Simulation summary

Formula, Symmetry, Case, Method, Remark, Result
LiEu2(CN2)Br3, Fd-3m, "(100) surface, ending in half a plane of Br over Br", DFT (r2SCAN), -, γ_surf 0.42 J/m^2
ordered Sr0.75Ca0.25O, Cmmm, "substitutional Li on the Sr site, site 2a at 0 0 0, in the growth that favours it most", r2SCAN with HSE06 band edges, further charges may be stable, E_form at the VBM (q = +1) 1.79 eV; E_form at the VBM (q = 0) 1.70 eV; E_form at the VBM (q = -1) 2.53 eV
RbTmZnBr6, P312, -, r2SCAN+rVV10, -, NN Zn–Br separation 2.63 angstrom; NN Tm–Br separation 2.75 angstrom; NN Rb–Br separation 3.37 angstrom
zinc-blende SiGe, F-43m, "interstitial H next to interstitial O, an ordered alloy", DFT (r2SCAN), -, E(-1/+1) - E_VBM 0.38 eV
Ba2Si (dibarium silicide), Pnma, "(100) face, Ba-terminated, with Ba and 2 Si beneath, from the bulk band edges", hybrid DFT (HSE06), "The ionisation energy lies outside the usual range, so it may be wrong", E_vac − E_CBM 1.54 eV
Y3Al5O12, -, "N migration by the interstitial mechanism, garnet, charge +3", RPA+ on HSE06's orbitals, "In earlier runs, with structures that HSE06 relaxed itself, its barrier was 1.31 eV, so r2SCAN's may not suit this or the later methods; this method missed its lab check", migration energy barrier for 3D percolation 0.99 eV
La3BeVS7(10-10) surface, P6_3, "La-terminated, with S, S and BeS beneath", DFT (r2SCAN), -, isotropic surface stress f (tensile positive) 0.4 N/m
Bi6ZrO12(10-11) surface, R-3, "O-terminated, with Bi beneath", DFT (r2SCAN), -, E_vac − E_F 5.08 eV
LuNiSn4(130) surface, Cmmm, "terminated by a half-occupied layer of Sn, with Sn and Sn beneath", DFT (r2SCAN), -, isotropic surface stress f (tensile positive) 1.9 N/m
IrGa3, P42/mnm, "(001) surface, ending in half a plane of Ga over IrGa, from the bulk band edges", DFT (r2SCAN), -, E_vac − E_CBM 3.90 eV
Ba6IrO2, C2/c, -, r2SCAN+rVV10, -, average volume per atom 42.6 A^3/atom
B19 Mg0.5Cd0.5(001) surface, -, "Mg-terminated, with Cd beneath", DFT (r2SCAN), -, "Mg surface-atom displacement along the outward normal, referenced to the slab center -0.20 angstrom"